Calculated properties

Formula, System, Method, Remark, Result
a-SiO2 slab carrying 1.4 free OH per nm² of surface, "etch step (*O)3Si(OH) + HF(g) + NH3(g) → (*O)3SiF + H2O(g) + NH3(g) (HF replacing OH, with NH3 as the proton's relay), surface Si with pre-reaction bonds to O of 1.62, 1.64, 1.64 and 1.66 Å, of which the 1.62 Å one breaks, lateral cell area 1.45 nm²", r²SCAN+rVV10, "one patch of a glass that a learned potential made; one site of one small amorphous model; the surface is metastable, as it has a lower form", slab HOMO energy vs. vacuum before the reaction step -8.00 eV; lowest unoccupied orbital energy of the initial slab on the absolute vacuum scale -2.22 eV
Cl-terminated Si(100)-(2×1) (one Cl per dimer atom), "etch step (*O)2(*SiCl)SiCl + HCl(g) → (*O)(*SiCl)SiCl2 + *OH (HCl breaking the Si-O back bond; O inserted in two of its back bonds), A_cell = 1.18 nm²", r²SCAN+rVV10, "its k-points omit Γ, so the gap may be too wide", slab HOMO energy vs. vacuum before the reaction step -6.20 eV; lowest unoccupied orbital energy of the initial slab on the absolute vacuum scale -4.61 eV
β-Si3N4(0001) surface with 6.0 NH2 groups and 6.0 NH groups per nm², "etch step (*N)2(*NH)Si(OH) + HF(g) → (*N)2(*NH)SiF + H2O(g) (HF replacing OH), A_cell = 1.50 nm²", r²SCAN+rVV10, -, slab HOMO energy vs. vacuum before the reaction step -4.49 eV; lowest unoccupied orbital energy of the initial slab on the absolute vacuum scale -0.58 eV; change in outward dipole moment per cell from the initial surface to the transition state 0.11 e Å
a-HfO2 (F coverage: 6.7 nm⁻²), "inhibitor layer of (dimethylamino)trimethylsilane (bound by SiMe3(NMe2) + F* → C2H6N* + SiC3H9F), 1.19 nm² supercell, coverage of 0.8 molecules/nm²", r²SCAN+rVV10, one patch of a glass that a learned potential made; the slab has a lower form; this layer may not form, E_HOMO − E_vac of the slab -6.65 eV; energy of the slab's lowest empty electronic level with the vacuum level at zero -2.32 eV